First-principles data

compound, symmetry, functional, electronic band gap at the HSE06 level [eV]
CdCr2Te4, Fd-3m, hybrid DFT (HSE06), 0.38
2H-BaCoO3, P63/mmc, hybrid DFT (HSE06), 2.65